Calculated properties

[DFT (r2SCAN)] Si in Fd-3m, no. 227, (110) biaxial tension, equal in-plane strains, zero out-of-plane normal stress (remark: on a k-mesh that may miss the band edges): calculated band gap (at 10% biaxial strain) = 0.15 eV, calculated band gap (at 12% biaxial strain) = 0.00 eV, calculated band gap (at 14% biaxial strain) = 0.00 eV, calculated band gap (at 16% biaxial strain) = 0.00 eV, calculated band gap (at 18% biaxial strain) = 0.00 eV, calculated band gap (at 20% biaxial strain) = 0.00 eV
[r2SCAN+rVV10+SOC] free-standing monolayer phosphorene: calculated band gap = 1.03 eV
[DFT (PBEsol)] Σ5 (310)[001] symmetric tilt grain boundary in rock-salt MgO (remark: from thin grains and few k-points, so it can be tenths of an eV off): calculated band gap = 3.50 eV
[G0W0@r2SCAN] free-standing monolayer h-BN (remark: the conduction band edge is a weakly bound state): calculated band gap = 7.34 eV
[DFT (r2SCAN)] GaAs in F-43m, no. 216, sheared along [11-2] on (111) with all other stress components relaxed to a constant 2 GPa hydrostatic tension, stress and strain in excess of their hydrostatic values (remark: on a k-mesh that may miss the band edges): calculated band gap (at 38.5% shear strain) = 0.00 eV, calculated band gap (at 42% shear strain) = 0.00 eV, calculated band gap (at 45.5% shear strain) = 0.00 eV, calculated band gap (at 49% shear strain) = 0.00 eV, calculated band gap (at 52.5% shear strain) = 0.00 eV
[HSE06 on r2SCAN geometries] C in Fd-3m, no. 227, uniaxial tension along [111] superimposed on a constant hydrostatic pressure of 4 GPa, other stress components relaxed, stress and strain relative to the hydrostatic state (remark: on a coarse k-mesh that may miss the band edges): band gap (at r2SCAN's highest stress) = 2.13 eV
[HSE06 on r2SCAN geometries] AlN in P63mc, ordered alloy with Zn on 1 of 8 Al sites, wurtzite structure, neutral Al7ZnN8 cell of symmetry P3m1, in shear on (10-10) along [-12-10], other stresses relaxed (remark: on a coarse k-mesh that may miss the band edges): band gap (from the highest filled to the lowest empty level, so zero if the guest adds carriers, at r2SCAN's highest stress) = 0.00 eV
[r2SCAN+rVV10] free-standing monolayer GaTe: calculated band gap = 1.85 eV
[DFT (r2SCAN)] Si3N4 in P63/m, no. 176, cleavage through a sheet of interstitial H in the (10-10) plane, β-Si3N4 type, H coverage of the cleavage plane 4.53 atoms/nm² (1 per primitive 1×1 cell), neutral supercell, cleavage between atomic layers 1.24 Å apart, Si termination on both faces (remark: on a k-mesh that may miss the band edges): calculated band gap (at a rigid opening of 0.25 Å) = 0.51 eV, calculated band gap (at a rigid opening of 0.4 Å) = 0.35 eV, calculated band gap (at a rigid opening of 0.45 Å) = 0.29 eV, calculated band gap (at a rigid opening of 0.65 Å) = 0.00 eV, calculated band gap (at a rigid opening of 0.9 Å) = 0.00 eV, calculated band gap (at a rigid opening of 1.4 Å) = 0.00 eV
[dielectric-dependent range-separated hybrid r2SCAN] free-standing monolayer 1T-ZrSe2: calculated band gap = 1.82 eV
[HSE06 on r2SCAN geometries] GaN in P63mc, no. 186, wurtzite phase, sheared on the (0001) plane in the [1-100] direction at a fixed pressure of −2 GPa, remaining stresses relaxed, stress and strain measured from the hydrostatically loaded crystal (remark: on a coarse k-mesh that may miss the band edges): band gap (at r2SCAN's highest stress) = 1.83 eV
[hybrid DFT (HSE06)] Σ3(55-7)/(-1-13)[1-10] asymmetric tilt GB in diamond cubic Ge (remark: from thin grains and few k-points, so it can be tenths of an eV off; the two grains' band edges are offset, which narrows the gap; a lower structure may exist; may depend on the cell's size): calculated band gap = 0.00 eV
[hybrid DFT (HSE06)] (121) twin plane in monoclinic HfO2 (remark: from thin grains and few k-points, so it can be tenths of an eV off): calculated band gap = 5.66 eV, highest occupied level relative to the bulk valence band maximum = 0.06 eV, lowest empty level relative to the bulk conduction band minimum = 0.02 eV
[DFT (r2SCAN)] InP in F-43m, no. 216, sheared along [11-2] on (111) with all other stress components relaxed to a constant 2 GPa hydrostatic tension, stress and strain in excess of their hydrostatic values (remark: on a k-mesh that may miss the band edges): calculated band gap (at 38.5% shear strain) = 0.00 eV, calculated band gap (at 42% shear strain) = 0.00 eV, calculated band gap (at 45.5% shear strain) = 0.00 eV, calculated band gap (at 49% shear strain) = 0.00 eV
[hybrid DFT (HSE06)] (021) twin plane in monoclinic ZrO2 (remark: from thin grains and few k-points, so it can be tenths of an eV off; the two grains' band edges are offset, which narrows the gap; a lower structure may exist; may depend on the cell's size): calculated band gap = 5.34 eV, highest occupied level relative to the bulk valence band maximum = -0.11 eV, lowest empty level relative to the bulk conduction band minimum = -0.02 eV
[DFT (r2SCAN)] SiC in P63mc, no. 186, cleavage on the (10-11) plane, Si/C-terminated surface pair of 4H, formed by parting adjacent atomic layers originally 0.48 Å apart (remark: may depend on the slab's thickness; on a k-mesh that may miss the band edges): calculated band gap (rigidly separated, far apart) = 0.50 eV